r2SCAN+rVV10 gives C₁₃H₁₃ClCuN₂O₂ (P1̄, No. 2) a volume of 9.5 Å³/atom.